Simulation summary

At the DFT-r2SCAN level, tetragonal Sr2ScPd4Sn3 (P-4m2, no. 115) shows a compression modulus of 81 GPa.
At the DFT-r2SCAN level, monoclinic SrIr2Sb2 (P21/m, no. 11) shows a mean Bader charge on strontium atoms of 1.43 e, a mean Bader charge on iridium atoms of -1.07 e and a mean Bader charge on antimony atoms of 0.36 e.
At the r²SCAN+U+rVV10 level, triclinic RbK2TiBr6 (P1, no. 1) shows a number of electrons in occupied 4p states per Rb atom of 6.0, a mean energy of the filled rubidium 4p states measured from the valence band edge of -10.12 eV, a number of electrons in occupied 3p states per K atom of 6.0, a mean energy of the filled potassium 3p states measured from the valence band edge of -12.95 eV, a number of electrons in occupied 3d states per Ti atom of 2.4 and a mean energy of the filled titanium 3d states measured from the valence band edge of -2.04 eV.
At the DFT-r2SCAN level, tetragonal ordered Zr0.5Ti0.5CuSi2 (P4mm, no. 99) shows a stiffness coefficient c11 of 244 GPa, a stiffness coefficient c12 of 104 GPa, a stiffness coefficient c13 of 91.0 GPa, a stiffness coefficient c33 of 198 GPa, a stiffness coefficient c44 of 119 GPa and a stiffness coefficient c66 of 118 GPa.